First-principles data

Q: What does HSE06-D3(BJ)//r2SCAN+rVV10 give for the reaction OH* + H2O2 → OOH* + H2O (surface group's replacement) on hydroxylated α-Al₂O₃ (0001) with a bridging OH density of 15.3 nm⁻² (1.37 nm² cell)?
A: The computed pre-reaction bandgap of the thin slab with surface states included is 5.65 eV, the energy of the slab's highest occupied state with respect to vacuum prior to reaction is -6.33 eV, the slab LUMO energy relative to vacuum before the reaction step is -0.68 eV and the computed thin-slab band gap including surface states at the transition state is 5.04 eV.